Simulation summary

Cu (copper) in Fm-3m, Ag_Cu-N_i pair, 108-site supercell, 4.03 Å apart, sharing 1 host neighbour, N beside 6 Cu | r²SCAN | nearest N–Cu separation: 1.91 Å